DFT results

Formula; System; Functional; Remark; Result
Ru(0001)-(2×2) with 0.25 ML of O in hcp sites; "surface Ru atom (bonded to H and 9 Ru, and to Si of the adsorbate; 1.2 Å below the adsorbate-free surface's top heavy atom) beside intact adsorbed SiH3(NiPr2), θ = 0.99 nm⁻²"; r2SCAN ΔSCF on r2SCAN+rVV10 geometries; "its lab check passed, but had no case like this; at best metastable, as a reacted form is lower"; "E_B(Ru 3d5/2) (E_F = 0, calibrated to one experimental line) 279.59 eV; XPS chemical shift of Ru 3d5/2 from the substrate component -0.40 eV; initial-state contribution to the Ru 3d5/2 core-level shift relative to the substrate peak -0.43 eV; Ru 3d5/2 final-state shift vs. the substrate line 0.03 eV"
clean RuAl(110) slab; "surface Ru atom (bonded to H, 6 Al and 4 Ru; level with the adsorbate-free surface's top heavy atom) beside intact adsorbed SiMe3(NMe2), θ = 1.00 nm⁻²"; r2SCAN ΔSCF on r2SCAN+rVV10 geometries; "its lab check passed, but had no case like this; its calibration, in a metal, may not carry over"; E_B(Ru 3d5/2) (E_F = 0, calibrated to one experimental line) 278.60 eV